Within r2SCAN, Hf2Ti2C3 in C2/m is found to have an unscreened free-carrier plasma energy ħω_p of 3.58 eV, a minimum unscreened plasma energy over polarizations of 2.30 eV, a solar absorptance of an opaque sample of 53 %, a visible light transmittance of a 10 nm film of 31 % and an absorptive part ε_2 of the interband dielectric function averaged from 800 to 2500 nm of 18.
Within r2SCAN, CaOsSi in P4/nmm is found to have an unscreened free-carrier plasma energy ħω_p of 2.51 eV, a minimum unscreened plasma energy over polarizations of 1.19 eV, a first (lowest) plasmon energy of 7.12 eV, a negative of the ratio of the real to the imaginary part of the permittivity at 633 nm of 0.08, a solar absorptance of an opaque sample of 52 % and a visible light transmittance of a 10 nm film of 46 %.